Simulation summary

According to r2SCAN+rVV10, RbBiZrS4 in P2/m has a volume of 30.0 A^3/atom. According to DFT (r2SCAN), monoclinic cadmium metaborate in P2_1/c has a density ρ of 4.43 g/cm3, an energy relative to the most stable decomposition products of 34 meV/atom and a cohesive energy per atom of 5.77 eV/atom. At the DFT (r2SCAN) level, triclinic Cr1 Li3 Na1 O5 in P-1 shows a density ρ of 3.11 g/cm3, an energy relative to the most stable decomposition products of 77 meV/atom and a cohesive energy per atom of 4.34 eV/atom. At the PBE force theorem, Monte Carlo level, NbMnAs in Pnma (transition: Néel) shows a force-theorem Neel temperature of 434 K. At the r2SCAN+rVV10 level, triclinic As1 H3 O4 in P1 (spin polarisation off) shows a volume of 8.7 A^3/atom. At the r2SCAN+U level, rhombohedral Cr1 Fe1 O6 Rh2 in R3 shows a formation energy per atom of -1.47 eV/atom. At the r2SCAN+rVV10 level, tetragonal Cu2 Fe2 O9 Sr4 in P4/mmm shows a maximum atomic magnetic moment μ_max of 3.37 μB, a net magnetization of 0.00 T and an energy change from FM to the most stable non-FM ordering of -199.1 meV per magnetic atom. According to diffusion Monte Carlo on cohesion (with LDA's fixed nodes), hexagonal H1 Sc1 Se1 in P-6m2 has a cohesive energy E_coh from diffusion quantum Monte Carlo of 4.30 eV/atom. At the DFT (r2SCAN) level, monoclinic Ga1 H3 Na1 in P2_1/c shows a formation energy per atom of -0.19 eV/atom. At the r2SCAN+rVV10 level, trigonal sodium lanthanum sulfide in P-3m1 shows a density ρ of 3.62 g/cm3 and a cohesive energy per atom of 4.92 eV/atom. At the r2SCANh level, rhombohedral C2 Fe1 O6 Tl1 in R-3 shows a maximum atomic magnetic moment μ_max of 4.05 μB, a net magnetization of 0.00 T and an energy change from FM to the most stable non-FM ordering of -19 meV per magnetic atom. According to DFT (r2SCAN), cubic Li2 Tl1 Y1 in Fm-3m has a volume of 19.8 A^3/atom. At the r2SCAN+U+rVV10 level, Li7V2O2Cl9 in C2/m shows a density ρ of 2.52 g/cm3 and an energy relative to the most stable decomposition products of 74 meV/atom. At the a search for the first decomposition (r2SCAN), in part estimated by learned potentials level, tetragonal Ca2 Li1 O4 Tl1 in I4/mmm (remark: the crystal is unstable) shows a decomposition energy per O2 released of 1.67 eV per molecule. At the DFT (r2SCAN) level, rhombohedral Dy2 Si1 Te1 in R-3m (remark: 4f moments left out) shows a net magnetic moment μ of 0.00 Bohr magnetons per atom. According to r2SCAN+D4, AuCl3 in P21/c has a formation energy per atom of -0.45 eV/atom. Experiment gives it a formation enthalpy of -0.298 eV/atom (298 K). According to r2SCAN+U, monoclinic Cr2 O8 V1 W1 in C2/m has a calculated smallest direct gap of 0.42 eV. According to DFT (LDA), tetragonal Cu1 Na1 S1 in P4/nmm (compare: mixture) has a calculated Kohn–Sham gap in the local-density approximation (LDA) of 0.43 eV. At the hybrid DFT (HSE06) level, tetragonal Cu1 F5 Rb2 in P4/mmm shows a calculated smallest direct gap of 3.58 eV and a density ρ of 3.61 g/cm3. At the DFT (r2SCAN) level, cubic Ge1 Se4 Zn2 in Fd-3m shows a net magnetic moment μ of 0.00 Bohr magnetons per atom. At the r2SCAN+U level, rhombohedral Li2 Mn1 O3 in R-3m shows a net magnetic moment μ of 0.50 Bohr magnetons per atom. At the hybrid DFT (HSE06) level, orthorhombic Cs2 O3 Pb1 in Cmcm shows a calculated band gap Eg of 2.95 eV. According to DFT (PBE), trigonal Ce1 S2 Ti1 in P-3m1 has a density ρ of 5.53 g/cm3, an energy relative to the most stable decomposition products of 230 meV/atom, a cohesive energy per atom of 5.49 eV/atom and a Fermi-level density of states of 1.49 per eV per atom. At the DFT (PBEsol) level, tetragonal Ba4 Ca1 In2 Sb1 in I4/mcm shows a volume of 38.3 A^3/atom.